We ran DFT-r2SCAN on the Σ5 (310)[001] symmetric tilt GB in CsCl-type RuAl with Ti on Ru sites (1.18 at/nm² of solute) and found that its shortest Ti-Ru distance is 2.42 Å, its shortest Ti-Al distance is 2.58 Å, its Bader charge of the Ti solute is 1.34 e and its expansion normal to the boundary, relative to the clean one is 0.03 Å.